Task: estimate the DFT (LDA) result for barium-site calcium (Ca_Ba) in cubic BaZrO3 (Pm-3m, no. 221) (substituted fraction x = 1/7) (remark: doubtful: the result may have an error that comes from the set-up or the analysis).
Answer: avg. dopant–NN distance (12 neighbors) 2.897 Å

Q: What does DFT-PBEsol give for rubidium-site calcium (Ca_Rb) in RbCsPtI6 (F-43m, no. 216) (substituted fraction x = 1/4) (remark: doubtful: the cells may differ in a second way, such as a distortion that only some of them made, so their differences needn't come from the stated change)?
A: The avg. dopant–NN distance (12 neighbors) is 3.758 Å.

Task: estimate the DFT-r2SCAN result for sodium-site indium (In_Na) in NaSn5 (P-421m, no. 113) (substituted fraction x = 1/4).
Answer: avg. dopant–NN distance (12 neighbors) 3.597 Å and relative change in mean atomic volume 0.728 %